Computed values

Calculations on cyclo-C(O)CCHCHCHCCH<sub>2</sub>CH<sub>2</sub> adsorbed on Rh(211) with rev-vdW-DF2 yield a q<sub>ads</sub> (Bader) of -0.68 e, an adsorption-induced work function change at a coverage of one adsorbate per 1.07 nm² of -0.97 eV and a top harmonic vibrational frequency of the adsorbed species of 3048 cm^-1.
With transition-state theory on HSE06-D3(BJ)//r²SCAN+rVV10, we obtain for the etch step CF4(g) → CF3 (on 1 O) + F (on 2 Zn) (CF4 breaking its C-F bond) on clean wurtzite ZnO(10-10) surface (1.34 nm² supercell) (remark: not checked against measurements) a log₁₀[r(1 Torr, 25 °C)/s⁻¹] for reaction from the gas phase (r per free site) of -36.7, a log₁₀[r(1 Torr, 250 °C)/s⁻¹] for reaction from the gas phase (r per free site) of -20.0, a log₁₀[r(1 Torr, 600 °C)/s⁻¹] for reaction from the gas phase (r per free site) of -10.9, a base-10 logarithm of the first-order rate constant in s⁻¹ for reaction of the adsorbed reactant at 25 °C of -29.9 and a base-10 logarithm of the first-order rate constant in s⁻¹ for reaction of the adsorbed reactant at 250 °C of -11.9.
With DD-r²SCAN, we obtain for V<sub>O</sub> in magnesium oxide (MgO) (energetically preferred configuration in each charge state) (remark: not checked against measurements) a (+2/+1) defect level above the top of the valence band of 3.56 eV, a pressure dependence of the (+2/+1) level above E<sub>V</sub>, d(E<sub>T</sub> − E<sub>V</sub>)/dP of -22 meV/GPa and a d[E<sub>C</sub> − ε(+2/+1)]/dP of 86 meV/GPa.
Calculations on Li<sub>Zr</sub> in monoclinic zirconia (space group P2<sub>1</sub>/c, No. 14) (total magnetization (μB): 0 for q = -1, 1 for q = -2) with r²SCAN (remark: one charge is never the lowest (negative U); one vibration describes it poorly; from an extrapolated curve; such values missed their lab check) yield a mean number of phonons emitted (Huang–Rhys factor) on relaxing in charge state -1 from the charge -2 geometry of 31 and a mean number of phonons emitted (Huang–Rhys factor) on relaxing in charge state -2 from the charge -1 geometry of 110.
With GGA-PBEsol, we obtain for a surface Si vacancy on Si-terminated Ta<sub>2</sub>Si(211) (CuAl<sub>2</sub> structure) (topmost atoms moved to the most favorable positions found, as-cut periodicity retained) (remark: not checked against measurements; this form of the face wouldn't be stable in equilibrium) an effective formation energy with chemical potentials set by the stoichiometric bulk crystal at 300 °C of 0.18 eV.
Calculations on Al(CH3)Cp adsorbed on Al-terminated Al3Ta(110) with optB88-vdW//rev-vdW-DF2 (remark: the same calculation in rev-vdW-DF2 missed its lab check) yield a formation energy w.r.t. Al(s) + CH<sub>4</sub>(g) + H<sub>2</sub>(g) of 5.32 eV.
Calculations on the gas-phase reaction TeCl(OtBu) → TeCl + OtBu with CCSD(T)//PBE0-D3(BJ) (remark: not checked against measurements; spin-orbit coupling is treated only roughly) yield a bond-breaking enthalpy at 298 K of 233.7 kJ mol⁻¹.
With harmonic transition-state theory on optB88-vdW//rev-vdW-DF2, we obtain for the reaction MoH(NH2)Cp2* → Mo(NH2)Cp2* + H* on Mo/N-terminated β-Mo2N(001) (remark: the same calculation in rev-vdW-DF2 missed its lab check on barriers) a log₁₀ of the forward rate constant k<sub>f</sub> (s⁻¹) at 200 °C of 8.9, a log₁₀ of the forward rate constant k<sub>f</sub> (s⁻¹) at 300 °C of 9.6, a log₁₀ of the forward rate constant k<sub>f</sub> (s⁻¹) at 400 °C of 10.1 and a log10 k<sub>b</sub> (s⁻¹ per site, unit coverages) at 300 °C of 10.1.
Calculations on atomic H on the stepped Ir(211) surface (1.4 H atoms/nm², most stable site) with RPBE on rescaled rev-vdW-DF2 geometries (remark: the same calculation in rev-vdW-DF2 missed its lab check on pure metals) yield a hydrogen adsorption energy E<sub>ads</sub> referenced to gas-phase 1/2 H<sub>2</sub> (negative values are exothermic) of -0.63 eV.
Calculations on the band of the twist of SiH2 bonded to Ge and Si (mixed with the rock of SiH3 bonded to Si; one mode per cell) at the reacting site after the step Si2H6(g) → Si2H5* + H* (at two bonded surface atoms (bare Ge and bare Ge)) on otherwise H-passivated (110) surface of Ge (1.4 nm² supercell) with rev-vdW-DF2 (remark: the product may have lower forms) yield a wave number (harmonic) of 670 cm^-1.
Calculations on Ti on Si's site in 4H-SiC (space group P63mc) (4H polytype, charge -1, spin 1/2, on the quasi-cubic site of Si, about C1 symmetry, nucleus: Ti with 4 C at 2.02 to 2.12 Å, part of the defect and with the most spin) with PBEsol on HSE06 geometries (remark: transition-metal guests' couplings missed their lab check; not fully relaxed; sensitive to the k-mesh; much of the isotropic part may be the PAW potential's error; the orbital term is left out, and may be large) yield an isotropic hyperfine parameter a for ⁴⁷Ti of 15.6 MHz.
With r²SCAN+rVV10, we obtain for CF<sub>4</sub> on pristine freestanding graphene (0.77 intact molecules per nm²) a min. nonbonded d(F···C), F in adsorbate, C in surface of 3.28 Å and a largest-magnitude change in C-F bond length on adsorption (signed) of 0.000 Å.
Calculations on gas-phase formation of the bare Nb⁺ ion via e⁻ + Nb(OH) → Nb⁺ + OH + 2e⁻ with PBE0-D3(BJ)//ωB97X-D3(BJ) (remark: not checked against measurements; an atom's spin-orbit lowering may be too small) yield a thermodynamic threshold energy at 0 K of 11.46 eV.
With transition-state theory on r²SCAN+rVV10, we obtain for the reaction Hf(NMe2)4 → C8H23HfN4* + H* (by C-H scission; Hf(NMe2)4 = tetrakis(dimethylamido)hafnium) at a full inhibitor layer of 1,2,4-triazole (bound by triazole → C2H3N3*; 3.8 per nm²), less one molecule per cell, on clean (0001) surface of ruthenium (surface cell area 1.57 nm², p = 10 Pa) (remark: not checked against measurements; an unconfirmed saddle; assumes that the H is carried off; with estimated vibrations) a log10 of the net rate per site in s⁻¹ at 150 °C, ignoring competing reactions of 2.2, a log10 of the net rate per site in s⁻¹ at 250 °C, ignoring competing reactions of 0.5 and a log10 of the net rate per site in s⁻¹ at 350 °C, ignoring competing reactions of -0.6.
With HSE, we obtain for P<sub>i</sub> in anatase (titanium dioxide) (remark: this charge state isn't settled) a d<sub>min</sub>(P–O), q = +5 of 1.57 Å.
Calculations on the gas-phase ion-pair formation e⁻ + SnH2(py) → SnH(py)⁺ + H⁻ + e⁻ (py: pyridine) with B2GP-PLYP-D3(BJ)//ωB97X-D3(BJ) (remark: not checked against measurements) yield a thermodynamic threshold energy at 0 K of 7.71 eV.